Simulation summary

## Ti-O bond breaking by H2SO4(aq) in TiO2 modeled as a Ti(OH)3-OTi(OH)3 cluster, 3 more waters included explicitly, 1 mol dm⁻³ etchant with its components already associated, metal first takes up the new ligand
r2SCAN-D4/SMD//B3LYP-D4 results
remark: this method missed its lab check; in ωB97M-V/SMD it lies below a neighboring minimum, so is no barrier from that side; includes the metal's uptake of water; the metal may hold too few waters; forms with a further bridge, which can be much lower, were left out
ΔG‡(TS2) with respect to the separated reactants for Ti–O bond scission at 25 °C: -6.0 kJ mol⁻¹

## attack by H3PO4(aq) on the SiON model cluster Si(NH2)(OH)2-OSiH3 with rupture of the Si–O bond, 3 additional explicit H₂O, etchant at 1 mol L⁻¹, associative reaction path
LC-ωPBE-D3(BJ)/SMD//B3LYP-D4 results
remark: this method missed its lab check; in ωB97M-V/SMD it lies below a neighboring minimum, so is no barrier from that side
Gibbs free energy of the second transition state (H transfer) relative to the separated reactants at 25 °C: 15.2 kJ mol⁻¹

## the aqueous oxidation of the Ge-Si bond of Ge(OSiH3)(SiH3)2-SiH3 (a cluster model of SiGe under its native oxide) by H2O2, 3 further explicit waters, etchant at 1 mol/L, multistep oxidation
LC-ωPBE-D3(BJ)/SMD//B3LYP-D4 results
remark: this method missed its lab check; no saddle was found, so a constrained structure stands in for it
ΔG‡(TS2) with respect to the separated reactants for Ge–Si bond scission at 25 °C: 102.5 kJ mol⁻¹

## the aqueous cleavage of the Si-N bond of SiF-NH at a corner of the cage Si4(NH)6, whose other corners bear H (a cluster model of silicon nitride) by HF, 3 further explicit waters, etchant at 1 mol/L, associative path
ωB97M-V/SMD//B3LYP-D4 results
remark: this method missed its lab check; in ωB97M-V/SMD it lies below a neighboring minimum, so is no barrier from that side
ΔG‡(TS2) with respect to the separated reactants for Si–N bond scission at 25 °C: -49.7 kJ mol⁻¹